{"formula": "CsGaO6Si2", "sg": "#20", "xc": "PBE0", "DFT-PBE0 energy gap E_g [eV]": 6.98}
{"formula": "ZnPt(CN)4 (zinc platinocyanide)", "sg": "#49", "xc": "PBE0", "DFT-PBE0 energy gap E_g [eV]": 5.98}
{"formula": "RbClF2", "sg": "R-3m", "xc": "PBE0", "DFT-PBE0 energy gap E_g [eV]": 6.16}
{"formula": "AcC2CsO6", "sg": "#15", "xc": "PBE0", "DFT-PBE0 energy gap E_g [eV]": 7.67}
{"formula": "Ge2MgO8Sr3", "sg": "#15", "xc": "PBE0", "DFT-PBE0 energy gap E_g [eV]": 6.39}
{"formula": "BLaN2", "sg": "#166", "xc": "PBE0", "DFT-PBE0 energy gap E_g [eV]": 4.49}
{"formula": "monoclinic barium carbonate", "xc": "PBE0", "DFT-PBE0 energy gap E_g [eV]": 7.04}
{"formula": "NaBaI3", "sg": "Pnma", "xc": "PBE0", "DFT-PBE0 energy gap E_g [eV]": 5.52}
{"formula": "ClF3Sr2", "sg": "#164", "xc": "PBE0", "DFT-PBE0 energy gap E_g [eV]": 8.30}
{"formula": "Na2CdO2", "sg": "Pbcn", "xc": "PBE0", "DFT-PBE0 energy gap E_g [eV]": 3.07}
{"formula": "Ba(N3)2 (barium diazide)", "sg": "#11", "xc": "PBE0", "DFT-PBE0 energy gap E_g [eV]": 5.84}
{"formula": "LiPS4", "sg": "#12", "xc": "PBE0", "DFT-PBE0 energy gap E_g [eV]": 4.16}
{"formula": "NaIO3 (sodium iodate)", "sg": "#62", "xc": "PBE0", "DFT-PBE0 energy gap E_g [eV]": 5.86}
{"formula": "LiBaCl3", "sg": "Pm-3m", "xc": "PBE0", "DFT-PBE0 energy gap E_g [eV]": 6.28}
{"formula": "FNaO2Te", "sg": "#62", "xc": "PBE0", "DFT-PBE0 energy gap E_g [eV]": 5.51}
{"formula": "Hg2SO4 (dimercury sulfate)", "sg": "#13", "xc": "PBE0", "DFT-PBE0 energy gap E_g [eV]": 3.81}
{"formula": "radium strontium chloride (Ra2SrCl6)", "sg": "#139", "xc": "PBE0", "DFT-PBE0 energy gap E_g [eV]": 7.13}
{"formula": "BH2P", "sg": "#156", "xc": "PBE0", "DFT-PBE0 energy gap E_g [eV]": 5.10}
{"formula": "potassium holmium sulfide (KHoS2)", "sg": "#166", "xc": "PBE0", "remark": "4f levels left out", "DFT-PBE0 energy gap E_g [eV]": 3.85}